First-principles data

Task: estimate the MACE-MPA-0 (machine-learned potential) result for yttrium gallium oxide (YGaO3) [#140].
Answer: formation energy -2.74 eV atom⁻¹